We ran r2SCAN on r2SCAN+rVV10 geometries on (Y_Hf, V_O) defect pair at the 180° domain wall parallel to (100) in the polar orthorhombic Pca2₁ phase of HfO₂ (for a complex in the +1 charge state at (0.5, 0, 0.5) and (0.25, -0.25, 0.75) of the nonpolar parent cell, one per 51 Å² of wall, 3-fold oxygen site, tetragonal distortion unreversed, polar layers in registry) (remark: not checked against measurements; the wall slides freely from some places; the fixed cell favours places midway through a step; uncorrected for its images' field, which can attract the wall) and found that its domain-wall binding energy of the defect (positive = bound) is 0.512 eV.
When the reaction GeH3SiH3(g) → GeH3* + SiH3* (dissociative adsorption; the two halves go to opposite ends of two neighbouring dimers) at whichever two nearby dimer atoms give the lowest path (bare Si and bare Si) on clean Si(001)-2×1 (2.36 nm² cell) is calculated with r2SCAN+rVV10 (remark: not checked against measurements; other bonds change too), the reaction energy ΔE, separated reactants → product is -3.46 eV.
We ran DD-PBE0 on the fluorine-on-oxygen substitutional defect in InGaZnO₄ (amorphous) (original site bonds O–Ga 1.82 Å, O–Zn 2.01 Å, O–In 2.11 Å, EF = E_CBM, chemical potentials from ½F₂ and ½O₂) (remark: a learned potential made the glass; not checked against measurements; one site in one model) and found that its formation energy in charge state +1 is -0.22 eV.
When the first transition state in the aqueous cleavage of the Al-O bond of Al(OH)2(H2O)-OSi(OH)3 (a cluster model of a silicate of Al) by oxalic acid (3 further explicit waters, etchant at 1 mol/L, a path on which the metal first binds the new group; at this point: Al-O forms) is calculated with B3LYP-D4/C-PCM, the internuclear distance of the scissile Al–O bond to the leaving group is 1.721 Å, the unsigned wavenumber of the imaginary mode is 114 cm⁻¹, the internuclear distance of the nascent Al–O bond is 2.604 Å and the bond angle between the attacking and departing groups is 80 degrees.
When the surface reaction chain-C6(ads) → CCCC(ads) + C2(ads) on the Al-terminated (110) surface of Al₃Ti (chain-C6: a chain of bare carbon atoms) is calculated with harmonic transition-state theory on optB88-vdW//rev-vdW-DF2 (remark: the same calculation in rev-vdW-DF2 missed its lab check on barriers), the base-10 logarithm of the forward reaction rate constant in s⁻¹ at 200 °C is 3.0, the base-10 logarithm of the forward reaction rate constant in s⁻¹ at 300 °C is 4.6, the base-10 logarithm of the forward reaction rate constant in s⁻¹ at 400 °C is 5.8 and the log10 of the reverse reaction rate per site in s⁻¹ at unit coverages and 300 °C is 6.9.
We ran HISS on a-Al₂O₃/a-InGa₃Zn₂O₈ interface with a nearby oxygen vacancy (a-Al₂O₃ side, 1.2 Å from interface 1, local coordination 2 Al + 1 Ga, Fermi level at the valence band maximum of a-InGa₃Zn₂O₈, O₂ molecule reference) (remark: one site in one model; a nearby site is lower; a lower state of another sort isn't counted; includes a wider rearrangement of the stack; not converged with the cell's size; a lower structure may be missing; not checked against measurements) and found that its defect formation energy in charge state +2 is -1.88 eV.
We ran r2SCAN+rVV10 on a shorted capacitor of tetragonal (P4mm) BaTiO3 (001) between SrO-ended SrRuO3(001) electrodes (17 cation planes thick, ending in TiO2, cubic perovskite SrRuO3 strained to fit the film, abrupt single-domain model, with Hf in place of all the outermost cations at its top interface, polarized toward the top interface, planes counted from the interface that the polarization points away from) (remark: not checked against measurements) and found that its out-of-plane polar cation–anion displacement in cation layer 1 is 0.10 Å, its out-of-plane polar cation–anion displacement in cation layer 2 is 0.08 Å, its out-of-plane polar cation–anion displacement in cation layer 3 is 0.09 Å, its out-of-plane polar cation–anion displacement in cation layer 4 is 0.08 Å, its out-of-plane polar cation–anion displacement in cation layer 5 is 0.09 Å and its out-of-plane polar cation–anion displacement in cation layer 6 is 0.07 Å.
We ran BEEF-vdW on rescaled rev-vdW-DF2 geometries on the B_Ni substitutional defect 0.7 Å beneath the Ni-terminated (100) surface of δ-Ni₂Si (unit cell with b < a < c) (remark: the same calculation in rev-vdW-DF2 missed its lab check on pure metals; the clean slab may be magnetic) and found that its E_f(B_Ni) vs. BH₃(g) − 3/2 H₂(g) and FM solid Ni is 0.34 eV.
When a surface Si atom (bonded to O, Si and 2 Ge; 1.6 Å below the surface's top heavy atom; one of 2 alike) of Si₀.₅Ge₀.₅(100) slab with one Si-bound OH and one Ge-bound H per dimer, alternating between the two sides of the row is calculated with r2SCAN on r2SCAN+rVV10 geometries (remark: one random arrangement of the alloy), the Bader effective charge of silicon in the ground state is 1.06 e and the Si Bader charge (core-hole state, incl. hole charge) is 0.18 e.
We ran HISS + one-dimensional multiphonon theory with HSE06 coupling on F on O's site next to interstitial H in monoclinic HfO2 (space group P21/c) (on the O site with 3 Hf neighbours at a mean 2.08 Å, net spin 0 μB at charge +2 and 1 μB at charge +1) (remark: one charge is never the lowest (negative U); the pair isn't bound at some charges; from an extrapolated curve; near or past the s-wave limit, so it only shows fast capture; such values missed their lab check badly, and real capture can be far faster) and found that its electron trapping cross-section at 300 K, direct multiphonon mechanism, trap charge +2 before capture is 2.8e-13 cm².
When the band of the scissor of CH2 bonded to C and N (mixed with the antisymmetric deformation of CH3 bonded to N; antisymmetric deformation of CH3 bonded to C; 2 modes per cell) at the reacting site after the step N-H* + Hf(NEtMe)4 → N-Hf(NEtMe)3* + HNEtMe on (101) surface of α-cristobalite SiO₂ with 4.9 NH₂ groups per nm² (computational cell 1.6 nm² in area) is calculated with DFT-PBEsol (remark: such values missed their lab check in r2SCAN+rVV10; one of several forms of this termination; the product may have lower forms), the intensity-weighted band centre (harmonic) is 1427 cm⁻¹.
We ran rev-vdW-DF2//r2SCAN+rVV10 on the reaction HfBr2* + F* + HBr(g) → HfBr3* + HF(g) at the added Hf atom (originally bonded to 6 F) on HfF₄(100) with one added HfF₄ unit (periodic surface cell, 1.52 nm² in area) (remark: not checked against measurements) and found that its energy of reaction for ligand uptake is 0.31 eV.
When a C dangling bond (backed by three Si) near the interface of SiO2 on 4H-SiC(1-100) (0.4 Å into the 4H-SiC from interface 1) is calculated with DFT-r2SCAN (remark: one site in one model; the same calculation in HSE06 failed its lab check), the trap energy ET − EV for the 0/-1 transition, with EV of 4H-SiC is 1.38 eV.
When the step in which adsorbed TaF₅ and adsorbed AlCl₂ react to give adsorbed TaF₄ and adsorbed AlCl₂F on Al-terminated Al₃Ta(110) is calculated with rev-vdW-DF2 (remark: this method missed its lab check), the activation energy relative to the separately adsorbed reactants is 0.07 eV.
We ran harmonic transition-state theory on optB88-vdW//rev-vdW-DF2 on CHNHC(a) → CNHC(a) + H(a) on the Ni(111) facet (remark: the same calculation in rev-vdW-DF2 missed its lab check on barriers) and found that its base-10 logarithm of the forward reaction rate constant in s⁻¹ at 200 °C is 3.7, its base-10 logarithm of the forward reaction rate constant in s⁻¹ at 300 °C is 5.4, its base-10 logarithm of the forward reaction rate constant in s⁻¹ at 400 °C is 6.6 and its log10 of the reverse reaction rate per site in s⁻¹ at unit coverages and 300 °C is 6.8.
When the gas-phase ion-pair formation e⁻ + PH2(NMe2) → PH2⁻ + NMe2⁺ + e⁻ is calculated with B2GP-PLYP-D3(BJ)//ωB97X-D3(BJ) (remark: not checked against measurements; a ground state's spin is unsure; the ion is taken intact, though it has a lower isomer), the 0 K thermochemical threshold energy is 10.46 eV.
We ran B3LYP-D4/C-PCM with 12 explicit outer waters on [Hg(C₃H₃O₄)(OH)(H₂O)₂] dissolved in water (seesaw, singlet, ligand bound by 1 carboxyl O, protonated at carboxyl O; ligand, in any protonation state: malonate) and found that its average Hg–O bond distance for coordinated carboxy groups is 2.072 Å, its Hg–O(H) bond length (avg.) is 2.033 Å, its mean Hg–O(water) bond distance is 2.724 Å, its number of solute–H···OH₂ hydrogen bonds to the outer waters is 5 and its number of hydrogen bonds donated to the solute by outer-shell water molecules is 5.
When the gas-phase dissociative electron attachment e⁻ + AlMe2(Me-amd) → AlMe2 + Me-amd⁻ (Me-amd: N,N'-dimethylacetamidinato) is calculated with B2GP-PLYP-D3(BJ)//ωB97X-D3(BJ) (remark: not checked against measurements), the 0 K thermochemical threshold energy is 3.47 eV.
We ran HSE06 on r2SCAN geometries on an In atom (bonded to 6 O; 2.62 Å from the defect) at interstitial H (charge -1; as a hydroxyl; nearest metals Zn at 2.3 Å, In at 2.5 Å, In at 2.6 Å, In at 2.6 Å and In at 2.8 Å) in amorphous In-Ga-Zn-O (In:Ga:Zn = 4:1:1) (remark: such values missed their lab check, which had only other elements; a learned potential made the glass; it may ionize in a larger cell; metals trap two of the electrons, and in HSE06 such forms are almost never as stable as charge +1; the sign means little, as η is near 1) and found that its ¹¹⁵In C_Q is -126 MHz.
We ran ωB97M-V//PBE0-D3(BJ) on the gas-phase reaction Cr(C2H4)(CO)5 → Cr(CO)5 + C2H4 (remark: this method missed its lab check) and found that its bond dissociation enthalpy at 298 K is 110.7 kJ/mol, its reaction Gibbs energy, ΔrG, at T = 298 K and p = 1 bar is 62 kJ/mol, its reaction Gibbs energy, ΔrG, at T = 500 K and p = 1 bar is 28 kJ/mol and its reaction Gibbs energy, ΔrG, at T = 700 K and p = 1 bar is -4 kJ/mol.
When gaseous SiMe3Cl (name: chlorotrimethylsilane) is calculated with ωB97M-V without VV10//ωB97X-D3(BJ) (remark: not checked against measurements), the static electronic polarizability (αxx + αyy + αzz)/3 is 11.6 Å3.
When acetylacetone (enol) adsorbed on bare α-Al2O3(0001) (adsorbed as the whole molecule, 0.73 per square nanometre) is calculated with RPA@PBEsol//r2SCAN+rVV10 (remark: at best metastable, as a reacted form is lower in r2SCAN+rVV10), the binding energy to the surface (negative if bound) is -1.75 eV.
When gaseous MoOCl(OEt) (name: chloro(ethoxo)oxomolybdenum) is calculated with ωB97X-D3(BJ), the Hirshfeld spin population ρ_spin(Cl) is 0.11 and the OEt Hirshfeld spin population is 0.10.
We ran ωB97M-V/SMD//B3LYP-D4 on the ring-opening reaction between aqueous OH⁻ and the strained-SiO₂ model compound Si(OH)₂O(SiH₂O)₂ via Si–O scission at Si(OH)₂-O (3 additional explicit H₂O, etchant at 1 mol L⁻¹, alternative pathway (associative) rather than the lowest found) (remark: this method missed its lab check) and found that its overall free-energy barrier ΔG‡ (25 °C, largest climb from the reactants or any earlier minimum) is 66.6 kJ/mol.
When m-phase HfO₂ (P21/c) containing gadolinium at 3.12% and tantalum at 3.12% of all cations (σ = 0, single SQS configuration, Hf₃₀GdTaO₆₄) is calculated with DFT-HSE06, the ⟨ε^S⟩, static relative permittivity is 17.3, the ε_min^S (static, smallest principal value) is 14.5, the intermediate principal value of the clamped static dielectric tensor is 17.8 and the greatest principal value of the static relative permittivity tensor at zero strain change is 19.7.
We ran RPBE//rev-vdW-DF2 on the reaction MoF5* + SiCl3* → MoF4* + SiCl3F* on Si-terminated Mo3Si(110) (remark: this method puts whole depositions too far uphill; a bond is so stretched that an adsorbate may be little more than its pieces) and found that its energy of reaction with all species adsorbed separately is -0.34 eV.
We ran PBEsol ΔSCF on r2SCAN+rVV10 geometries on a surface Ru atom (bonded to 9 Ru, and to N of the adsorbate; 1.1 Å below the adsorbate-free surface's top heavy atom; one of 2 alike) beside intact adsorbed Hf(NMe2)4 on Ru(0001), with a quarter layer of O in hcp hollows (2×2) (coverage 0.99 per nm²) (remark: its lab check passed, but had no case like this) and found that its BE(Ru 3d5/2) relative to the Fermi edge with single-line experimental calibration is 279.72 eV and its Ru 3d5/2 binding energy shift relative to the substrate peak is -0.27 eV.
When Mo_Hf in free-standing monolayer 1T-HfS₂ is calculated with r2SCAN+rVV10 (remark: such values missed their lab check), the (-/0) acceptor level above the valence band is 0.73 eV, the (-/0) acceptor level below the conduction band is 0.90 eV and the (0/-1) transition level referenced to vacuum is -5.98 eV.
We ran r2SCAN ΔSCF on an In atom (with a share of the trapped electrons; neighbours O at 2.12, 2.15, 2.20 and 2.25 Å; nearest metal Ga at 2.64 Å; 2.21 Å from the defect) at an O vacancy (charge 0; the missing O was bonded to 3 In and 1 Ga; nearest metals Ga at 1.7 Å, In at 2.2 Å, In at 2.5 Å, In at 2.6 Å and Zn at 3.1 Å) in amorphous In-Ga-Zn-O (In:Ga:Zn = 1:3:2) (remark: not checked against measurements; a learned potential made the glass) and found that its In 3d core-level binding energy shift relative to the In average in the defect-free film is -0.41 eV.
When Pd₃Pb₂Se₂ (space group R3̄m) (r²SCAN geometry) is calculated with LAK, the ballistic conductance per unit area across the (0001) plane is 0.171 ×10¹⁵ S/m², the ballistic conductance per unit area across the (101̄0) plane is 0.159 ×10¹⁵ S/m², the ballistic conductance per unit area across the (112̄0) plane is 0.157 ×10¹⁵ S/m² and the ballistic conductance per unit area across the (101̄1) plane is 0.161 ×10¹⁵ S/m².
We ran B2GP-PLYP-D3(BJ)//ωB97X-D3(BJ) on the gas-phase ion-pair formation e⁻ + GaMe2(OSiMe3) → GaMe2⁺ + OSiMe3⁻ + e⁻ (remark: not checked against measurements) and found that its 0 K thermochemical threshold energy is 7.90 eV.
We ran ωB97M-V without VV10//ωB97X-D3(BJ) on gaseous SiCl(OMe) (name: chloro(methoxo)silicon) and found that its permanent dipole moment is 1.66 D.